DFT results

Formula	Space group	System	Method	Remark	Formation energy [eV]
AlNb2Zr	No. 123	neutral Nb self-interstitial (Nb_{i}), 32-atom cell, μi = μi(pure element)	DFT-r2SCAN	-	2.03
Au7Ni	No. 225	neutral Au vacancy (V_{Au}) (next to 12 Au), 32-atom cell, Ni-rich growth conditions	DFT-r2SCAN	-	0.35
P2TiW	No. 164	neutral Ti antisite on the W site (Ti_{W}), 36-atom cell, μi = μi(pure element)	AM05	doubtful: it includes the strain energy of another functional's geometry	-1.45
Y2Sc3GaN6	C2/m	neutral Sc vacancy (site 1 of 2), 36-atom cell, from the pure elements	MACE-MPA-0 (machine-learned potential)	-	6.14
Ru	R-3m	neutral Ru vacancy (site 1 of 2), 36-atom cell, from the pure elements	DFT-r2SCAN	-	2.47
Mg14SnY	No. 187	neutral Mg vacancy (V_{Mg}) (next to 10 Mg and 2 Y), 32-atom cell, μi = μi(pure element)	DFT-PBEsol	-	1.24
SnGe3SeTe3	R3m	neutral Te vacancy (next to 6 Ge), 32-atom cell, from the pure elements	DFT (LDA)	doubtful: it includes the strain energy of another functional's geometry	3.03
WMo3S2Te6	Pmm2	neutral S-on-Te antisite (site 1 of 3), 24-atom cell, from the pure elements	rev-vdW-DF2	-	-1.19
Al2As7GaIn4	No. 160	neutral As vacancy (V_{As}) (site 2 of 7), 42-atom cell, μi = μi(pure element)	PET-MAD-S 1.6 (machine-learned potential)	-	3.16
Al3Co2Nb	No. 123	neutral Nb antisite on the Al site (Nb_{Al}) (8-fold site), 24-atom cell, μi = μi(pure element)	DFT-PBEsol	-	0.87
Ti2MoAl5	P4/mmm	neutral Mo-on-Ti antisite (site 2 of 2), 32-atom cell, from the pure elements	r2SCAN+SOC	-	0.44
Mg2S4SeZn3	No. 8	neutral S vacancy (V_{S}) (site 3 of 4), 30-atom cell, μi = μi(pure element)	r2SCAN+rVV10	-	4.27
AgS2Ta	No. 194	neutral Ag vacancy (V_{Ag}), 32-atom cell, μi = μi(pure element)	DFT-PBEsol	-	0.04
I5KNa4	No. 71	neutral K antisite on the Na site (K_{Na}) (site 1 of 2), 30-atom cell, μi = μi(pure element)	DFT (LDA)	-	-0.38
Ag2CuSe4Sn	No. 121	neutral Se antisite on the Sn site (Se_{Sn}), 32-atom cell, μi = μi(pure element)	mBEEF	doubtful: it includes the strain energy of another functional's geometry	2.39
B6CaW2	No. 71	neutral B vacancy (V_{B}) (3-fold site), 27-atom cell, μi = μi(pure element)	DFT-r2SCAN	-	2.72
Al3As4Ga3Sb2	No. 156	neutral As antisite on the Sb site (As_{Sb}) (next to 3 Al and 1 Ga), 48-atom cell, μi = μi(pure element)	DFT-r2SCAN	doubtful: it includes the strain energy of another functional's geometry	-0.86
tin dioxide	No. 62	neutral Sn vacancy (V_{Sn}) (site 2 of 2), 48-atom cell, O-rich growth conditions	DFT-HSE06	doubtful: it includes the strain energy of another functional's geometry	7.65
LaPd3S4	No. 223	neutral Pd vacancy (V_{Pd}), 32-atom cell, μi = μi(pure element)	DFT-HSE06	doubtful: it includes the strain energy of another functional's geometry	0.86
Au6MgNi	No. 123	neutral Au antisite on the Ni site (Au_{Ni}), 32-atom cell, μi = μi(pure element)	DFT-r2SCAN	-	-0.43
B2BaIrRh	No. 119	neutral Ba self-interstitial (Ba_{i}), 25-atom cell, μi = μi(pure element)	r2SCAN-L	doubtful: it includes the strain energy of another functional's geometry	4.19
Fe3Mn2Ni3	No. 99	neutral Ni vacancy (V_{Ni}) (next to 4 Fe, 4 Mn and 4 Ni), 32-atom cell, μi = μi(pure element)	MACE-MPA-0 (machine-learned potential)	-	1.79
Ca6HfS8	No. 225	neutral Ca vacancy (V_{Ca}), 30-atom cell, μi = μi(pure element)	DFT-PBEsol	-	7.31
Cd3S2Se	No. 71	neutral O at an interstitial site (O_{i}), 30-atom cell, μi = μi(pure element)	DFT-HSE06	doubtful: it includes the strain energy of another functional's geometry	-0.67